DFT results

compound  theory  remark  result
dissociation of adsorbed TiNBr2 into adsorbed TiBr2 and adsorbed N on the N/Ti-terminated (100) surface of TiN  rev-vdW-DF2  -  titanium-nitrogen distance in the activated complex (bond being broken) 3.16 Å; magnitude of the TS imaginary frequency with the slab atoms held fixed 34 1/cm; Bader charge on the adsorbate in the transition state (net) -0.73 e; ZPE difference between transition state and initial state -0.03 eV
reaction Ti(N(CH3)2)* → Ti* + N(CH3)2* on Si-terminated C54-TiSi2(111)  rev-vdW-DF2  the saddle has no imaginary mode on a rigid slab; the surface itself rearranges  titanium-nitrogen distance in the activated complex (bond being broken) 4.14 Å; Bader charge on the adsorbate in the transition state (net) 0.23 e; ZPE difference between transition state and initial state 0.01 eV